1. In3P2As (space group Pmn21): DFT-r2SCAN mean electron effective mass 0.05 m_e
2. CdSnSi2O7 (space group C2, #5), biaxial ε_∥ = -0.75%, (001) plane: DFT-PBEsol mean electron effective mass 0.36 m_e
3. Ba3SrO4 (space group Pm-3m), +4.5% uniaxial strain along [001], other dimensions held: optB88-vdW mean electron effective mass 0.50 m_e
4. lithium gallium nitride (space group I41/amd, #141): DFT-PBEsol mean electron effective mass 0.37 m_e
5. cadmium zinc sulfide (CdZn3S4) (space group P3m1, #156), ε_biax = +3% in the (0001) plane, all other strains zero: DFT-PBEsol mean electron effective mass 0.14 m_e
6. Al2TeSe (space group P-6m2, #187), sheared by +4.5% between the [11-20] and [0001] axes: r2SCAN+D4 (remark: doubtful) mean electron effective mass 0.47 m_e
7. lanthanum yttrium aluminum oxide (LaY5Al2O12) (space group Cm, #8): DFT-PBEsol mean electron effective mass 0.50 m_e
8. ZnSiSe3 (space group Cm): optB88-vdW (remark: doubtful) mean electron effective mass 0.36 m_e
9. Na3SI (space group R3, #146), at the lattice parameters of Ag3SI: DFT-PBE mean electron effective mass 0.27 m_e
10. HfGe2SiO8 (space group P3, #143), ε_biax = +2.4% in the (0001) plane, all other strains zero: DFT-PBE mean electron effective mass 0.73 m_e
11. YInH6O6 (space group P-6): DFT-PBE mean electron effective mass 0.39 m_e
12. gallium aluminum nitride (GaAl3N4) (space group Cm, #8), biaxial ε_∥ = -2.25%, (001) plane: PW91 mean electron effective mass 0.29 m_e
13. indium gallium aluminum oxide (InGaAl2O6) (space group R3, #146), biaxial ε_∥ = -2.4%, (0001) plane: DFT (LDA) mean electron effective mass 0.35 m_e
14. Ga5P3As2 (space group R3m, #160): DFT-PBE mean electron effective mass 0.06 m_e
15. In2Ga3N5 (space group C2), -3% uniaxial strain along [010]: rSCAN mean electron effective mass 0.11 m_e
16. aluminum tantalum oxide (Al3TaO7) (space group Cmmm, #65): DFT-PBE mean electron effective mass 0.34 m_e